DFT results

| crystal | space group | system | experimental value | functional | remark | result |
|---|---|---|---|---|---|---|
| SnPb4S3Te2 | Cm | neutral Pb vacancy (site 2 of 4), 30-atom cell | - | r2SCAN | - | computed max. energy gap near EF 0.883 eV; computed highest occupied to lowest unoccupied eigenvalue gap 0.000 eV |
| orthorhombic In₂AlAs₂Sb | Imm2 | (100) slab, 8.7 Å film | - | r2SCAN | - | E_vac − E_CBM 3.8 eV |
| monoclinic BiSb₃Se₃Te₃ | Cm | - | - | PBE+D3(BJ) | - | unit cell dimension a 7.243 angstrom; lattice constant b 4.181 angstrom; c-axis lattice parameter 19.44 angstrom |
| GeO2 | - | (001) film, about 9 Å thick, with Te for the outermost O | - | rev-vdW-DF2 | - | computed band gap 0.0 eV |
| orthorhombic MgZn₂Te₃ | Imm2 | (100) slab, 6.5 Å film | - | HSE06@PBE | - | computed band gap 2.5 eV |
| rhombohedral GST124 | R-3m | (10-11) slab, 3.7 Å film | - | PBEsol | - | electron work function 4.9 eV |
| hexagonal Si₂CGe | P6₃mc | - | - | r2SCAN | - | density of states within about 0.4 eV of the Fermi energy 0.166 states/eV per atom |
| RbYCdAs2 | Cmc21 | - | - | PBEsol | - | unit cell dimension a 4.130 angstrom; lattice constant b 14.96 angstrom; c-axis lattice parameter 8.610 angstrom; ρ_calc 5.454 g cm⁻³; mean NN distance 2.880 angstrom; minimum interatomic distance 2.752 angstrom |
| cubic TaNb₃ | Fm-3m | (110) slab, 11.6 Å film | - | LDA | doubtful | density of states within about 0.2 eV of the Fermi energy 1.325 states/eV per atom |
| rhombohedral LuAP | R3c | - | - | PBEsol | doubtful: the cell isn't fully relaxed | harmonic mean of the directional hole effective masses 0.894 m_e |
| orthorhombic Mo₂CoNi | Pmmm | (110) slab, 4.3 Å film | - | PBE | - | electron work function 4.8 eV |
| MgCd4Te5 | Imm2 | (100) surface, 4.7 Å film | - | PBE | - | mean NN distance 2.777 angstrom; film thickness t from the outermost nuclear positions 2.891 angstrom; minimum interatomic distance 2.745 angstrom |
| monoclinic AlBN₂ | Cm | (010) slab, 4.0 Å film | - | HSE06@PBE | - | valence band maximum below the vacuum level 5.7 eV |
| rhombohedral Sn₃Se₅S | R3 | - | - | PBE+D3(BJ) | - | formation enthalpy -0.4 eV atom⁻¹ |
| trigonal Cs₃Sr₂PbCl₉ | P-3m1 | - | - | PBE0 | - | computed band gap 6.2 eV |
| wurtzite boron nitride | - | (10-10) slab, 6.6 Å film | - | optB88-vdW | - | valence band maximum below the vacuum level 5.9 eV |
| orthorhombic PtSn₄ | Ccce | (110) slab, 8.3 Å film | - | PW91 | - | density of states within about 0.2 eV of the Fermi energy 0.453 states/eV per atom |
| Ca4As2Se | P-6m2 | - | - | PBEsol | - | ρ_calc 3.060 g cm⁻³; mean NN distance 2.870 angstrom; unit cell dimension a 4.732 angstrom; c-axis lattice parameter 10.89 angstrom; average distance from As to its 3 nearest neighbors 2.842 angstrom |
| 3R-molybdenum diselenide | - | freestanding sheet, 2 layers | - | LDA | - | electron band mass 0.68 m_e |
| ZrTaC2 | R-3m | - | - | PBEsol | - | formation enthalpy -0.9 eV atom⁻¹ |
| orthorhombic platinum digermanide | Pnnm | (010) slab, 9.3 Å film | - | optB86b-vdW | doubtful: it includes the strain energy of another functional's geometry | γ_surf 1.4 J m⁻² |
| tetragonal LaYBi₂Se₄ | P4/mmm | - | - | PBE | - | computed band gap 0.0 eV |
| trigonal AuCuSn₂ | P-3m1 | (11-20) slab, 6.3 Å film | - | RPBE | - | density of states within about 0.2 eV of the Fermi energy 0.616 states/eV per atom |
| PbO-type iron telluride | - | freestanding sheet, 1 layer | - | PBE+D2 | - | highest spin moment of any atom 2.167 μ_B |
| cadmium selenide | - | slab cut parallel to the (110) plane, about 13 Å thick | - | PBE+D4 | - | E_vac − E_CBM 4.6 eV |
| monoclinic Ti₃PtSi₄ | Pm | scandium substitutional on titanium (site 3 of 3), 1 in 12 | - | PBEsol | - | density of states within about 0.4 eV of the Fermi energy 0.593 states/eV per atom |
| monoclinic Ni₃Sn₄ | C2/m | (001) slab, 10.0 Å film | - | MACE-MPA-0 (machine-learned potential) | - | γ_surf 0.8 J m⁻² |
| trigonal MgSn₂Zn₉O₁₂ | P31m | - | - | PBEsol | doubtful: the cell and its end members may not have kept one structure | enthalpy of mixing ΔH_mix from the P3m1 end members MgZn₃O₄ and SnZn₃O₄ 21.04 meV per atom |
| monoclinic Sc₆InN₇ | C2/m | neutral scandium vacancy (site 1 of 3), 28-atom cell | - | LDA | - | computed max. energy gap near EF 0.896 eV; computed highest occupied to lowest unoccupied eigenvalue gap 0.000 eV |
| alpha-Ti | P63/mmc | (0001) surface, 16.2 Å film | - | LDA (VWN) | - | density of states within about 0.2 eV of the Fermi energy 1.460 states/eV per atom |
| tetragonal Cs₂HI | P4/mbm | - | - | BLYP | - | formation enthalpy -1.1 eV atom⁻¹ |
| magnesium oxide | - | (110) slab, 9.0 Å film | MgO (Fm-3m): ionisation energy 6.7 eV (MIES) | PBEsol+D3(BJ) | - | valence band maximum below the vacuum level 4.7 eV |